Al4FeSc2Si2 (I4/mmm), neutral interstitial Ar atom, periodic cell with 36 atoms
functional: PBEsol
remark: doubtful: it relaxed to a cell whose proportions differ from the given one's by over 8%
density of states within about 0.4 eV of the Fermi energy: 0.425 states/eV per atom

Al5Co (11-20) (P-3m1), 8.4 Å thick layer
functional: PBEsol
spin polarization P close to the Fermi level: -26.43 %
largest local magnetic moment (spin contribution): 0.911 Bohr magnetons

NbSe4Te2Ti2 (C2/m)
functional: r2SCAN+rVV10
formation enthalpy: -1.02 eV per atom

CrKNa2O4 (100) (I-42m), 5.7 Å thick layer
functional: PBEsol
net spin moment: 0.12 μB/atom

fergusonite yttrium niobate (C2/c), substitutional Pb on the Y site, 1-in-4 replacement
functional: PBEsol
substitution energy E_sub: 7.91 eV

WSb2S (C2/m), (010) surface, 7.9 Å film
functional: HSE06
remark: doubtful: it includes the strain energy of another functional's geometry
surface energy σ: 0.95 J/m²

H6Mg2Ru (111) (Fm-3m), 11.4 Å thick layer
functional: HSE06
slab thickness between the outermost nuclei: 9.691 Å
shortest interatomic distance: 1.668 Å

Ca4SnZn3 (R-3m)
functional: PBEsol
K0: 38 GPa

SeTeY2 (11-20) (P63/mmc), 6.1 Å thick layer
functional: HSE06
remark: doubtful: it includes the strain energy of another functional's geometry
surface energy σ: 0.86 J/m²

A15 IrMo3, substitutional Hf on the Mo site, 8.33% Hf-doped
functional: HSE06
remark: doubtful
density of states within about 0.4 eV of the Fermi energy: 0.843 states/eV per atom

RuSb2Y (101) (P4/nmm), 11.8 Å thick layer
functional: r2SCAN
work function: 4.41 eV

Ca2Pd2Cu (Immm), neutral Ca vacancy, 30-atom cell
functional: HSE06
density of states within about 0.4 eV of the Fermi energy: 0.277 states/eV per atom

1T-titanium disulfide, substitutional Se on the S site, 1-in-18 replacement
functional: PET-MAD-S 1.6+D3(BJ) (machine-learned potential)
substitution energy E_sub: 0.45 eV

SnTa (001) (P213), 10.8 Å thick layer
functional: PBEsol
surface energy σ: 1.54 J/m²

Cu4InLa (F-43m), substitutional K on the La site, 1-in-4 replacement
functional: HSE06
remark: doubtful: it includes the strain energy of another functional's geometry
substitution energy E_sub: 2.84 eV

HfSiTa (I4/mmm)
functional: MACE-MPA-0 (machine-learned potential)
lowest zone-center optical phonon frequency (negative if imaginary): 89.58 cm⁻¹

stannite-type CZTSe, substitutional Si on the Se site, 1-in-16 replacement
functional: r2SCAN
unit cell dimension a: 5.668 Å
lattice parameter c: 11.46 Å
average distance from the impurity site to the 4 nearest atoms: 2.389 Å
relative change in volume per atom: -0.479 %

Cu3O6Sr2Y, thin (101)-oriented layer, thickness: approx. 11 Å, indexing: ordered cell
functional: r2SCAN
density of states within about 0.2 eV of the Fermi energy: 0.257 states/eV per atom

PdAg3 (Pmmn), (100) surface, 11.6 Å film
functional: r2SCAN
surface energy σ: 1.04 J/m²

BaCa3O4 (Pm-3m)
functional: HSE06
modulus of rigidity (Hill average): 59.89 GPa
Young's modulus (Voigt–Reuss–Hill average): 149.4 GPa
isotropic Poisson ratio (VRH): 0.247
longitudinal sound speed in the polycrystalline material: 6.547 km/s
transverse wave speed cT in a polycrystalline solid: 3.794 km/s
Debye temperature ΘD from the average sound velocity: 497.1 K

SrSbAsO6 (P312)
functional: r2SCAN+rVV10
volume: 13.3 A^3/atom

Au6La5Sr (Cmmm)
functional: HSE06
density of states within about 0.4 eV of the Fermi energy: 0.636 states/eV per atom

Al5Ga2N7 (C2/m)
functional: SCAN+rVV10
remark: doubtful
reciprocal of the direction-averaged inverse hole effective mass: 0.768 m₀

AgLaS2SrTe (Cmcm)
functional: HSE06
calculated width of the largest electronic gap close to EF: 1.827 eV
calculated energy separation between the highest filled and lowest empty states: 1.827 eV